Calculated properties

* MoSi4C5 (P3m1, no. 156), neutral silicon monovacancy (site 4 of 4), 40-atom cell, μ_i = μ_i(pure element): GGA-PBEsol defect formation energy 5.44 eV
* HfZr2TiO8 (I-4), neutral Hf vacancy, 48-atom cell, from the pure elements: RPBE (remark: doubtful: it includes the strain energy of another functional's geometry) defect formation energy 15.63 eV
* Hf8C5 (R-3m), neutral C vacancy (site 3 of 3), 26-atom cell, C-rich: PET-OMat-S (machine-learned potential) defect formation energy 2.19 eV
* ordered AlAs0.8Sb0.2 (I-4m2, no. 119), neutral arsenic monovacancy (site 2 of 2), 30-atom cell, μ_i = μ_i(pure element): MACE-MPA-0 (machine-learned potential) defect formation energy 3.54 eV
* ordered WGe0.5Si1.5 (Cmmm, no. 65), neutral hydrogen interstitial, 24-atom cell, μ_i = μ_i(pure element): GGA-PBE (remark: doubtful: it includes the strain energy of another functional's geometry) defect formation energy 1.47 eV
* β-tin Si, neutral vacancy, 32-atom cell, μ_i = μ_i(pure element): PBE+D3(BJ) (remark: doubtful: it includes the strain energy of another functional's geometry) defect formation energy 1.38 eV [experiment: Si (Fd-3m): vacancy formation energy 3.6 eV (error 0.2 eV)]
* Mo4SSe3Te4 (P3m1, no. 156), neutral molybdenum on the selenium site (site 3 of 3), 48-atom cell, μ_i = μ_i(pure element): PET-OMat-S (machine-learned potential) (remark: doubtful: it includes the strain energy of another functional's geometry) defect formation energy 4.74 eV
* YSc5In2N8 (R3m), neutral Sc-on-In antisite (site 2 of 2), 48-atom cell, from the pure elements: GGA-PBE defect formation energy -4.43 eV
* ScYN2 (P4/mmm, no. 123), neutral nitrogen monovacancy (next to 4 Sc and 2 Y), 32-atom cell, μ_i = μ_i(pure element): DFT-LDA (remark: doubtful: it includes the strain energy of another functional's geometry) defect formation energy 4.08 eV
* ordered InP0.5Sb0.5 (P3m1, no. 156), neutral indium monovacancy (next to 1 P and 3 Sb), 36-atom cell, μ_i = μ_i(pure element): r²SCAN defect formation energy 2.29 eV
* Zr3AlN (Cmcm, no. 63), neutral aluminum on the zirconium site (15-fold site), 30-atom cell, μ_i = μ_i(pure element): PET-OMat-S (machine-learned potential) defect formation energy 1.71 eV
* CsFeSe2 (Immm), neutral Se vacancy (2-fold site), 32-atom cell, from the pure elements: DFT-LDA (remark: doubtful: it includes the strain energy of another functional's geometry) defect formation energy 2.32 eV
* YGa2 (P6/mmm, no. 191), neutral yttrium monovacancy, 24-atom simulation cell, Ga-rich chemical potentials: GGA-PBE defect formation energy 1.74 eV
* C15 NbCr2 (Fd-3m), neutral Nb-on-Cr antisite, 24-atom cell, Cr-rich: PET-OMat-S (machine-learned potential) defect formation energy 0.87 eV
* Li2TaNbO6 (R3), neutral Nb vacancy, 40-atom cell, from the pure elements: MACE-MPA-0 (machine-learned potential) defect formation energy 13.90 eV
* SrLaCuO4 (I4mm, no. 107), neutral oxygen monovacancy (next to 1 Cu and 1 La), 35-atom cell, μ_i = μ_i(pure element): GGA-PBEsol defect formation energy 2.43 eV
* Zr6PtGa2 (P-62m, no. 189), neutral platinum on the gallium site, 27-atom cell, μ_i = μ_i(pure element): GGA-PBE defect formation energy -0.15 eV
* Ge5Si (P63mc, no. 186), neutral lithium interstitial, 48-atom simulation cell, Ge-rich chemical potentials: GGA-PBE defect formation energy -0.02 eV
* AlGaP2 (P-4m2), neutral Ga-on-P antisite, 32-atom cell, from the pure elements: GGA-PBE defect formation energy 3.20 eV
* CdHg2Zn2Te5 (Cm, no. 8), neutral mercury on the zinc site (site 2 of 2), 30-atom cell, μ_i = μ_i(pure element): PBE+D4 (remark: doubtful: it includes the strain energy of another functional's geometry) defect formation energy 0.94 eV
* PbSiC2 (P3m1), neutral Pb vacancy (site 1 of 2), 32-atom cell, from the pure elements: GGA-PBE (remark: doubtful: it includes the strain energy of another functional's geometry) defect formation energy -4.49 eV
* GeSi3 (P3m1), neutral Si vacancy (site 4 of 9), 48-atom cell, Si-rich: AM05 (remark: doubtful: it includes the strain energy of another functional's geometry) defect formation energy 2.45 eV
* Ti4CN3 (Pmmm), neutral Ti vacancy (site 1 of 3), 32-atom cell, from the pure elements: DFT-LDA defect formation energy 5.49 eV
* In2GaAlN4 (Pm, no. 6), neutral gallium monovacancy, 32-atom cell, μ_i = μ_i(pure element): MS2 (remark: doubtful: it includes the strain energy of another functional's geometry) defect formation energy 5.97 eV